{"formula": "intermetallic Ca6Ga2Sn", "sg": "Immm", "xc": "r²SCAN", "mean Bader charge (Ca) [e]": 1.21, "mean Bader charge (Ga) [e]": -2.39, "mean Bader charge (Sn) [e]": -2.50}
{"formula": "SrSnCl4", "sg": "I-4m2", "xc": "r²SCAN + spin-orbit coupling", "r2SCAN gap with the coupling [eV]": 2.11}
{"formula": "intermetallic Mg4RhAg2", "sg": "R-3m", "xc": "r²SCAN", "states at the Fermi level per eV per atom of its element (Rh 4d)": 0.41, "states at the Fermi level per eV per atom of its element (Ag 4d)": 0.022}
{"formula": "intermetallic LaZnAl6", "sg": "P4/mmm", "xc": "r²SCAN", "volume [Å³/atom]": 20}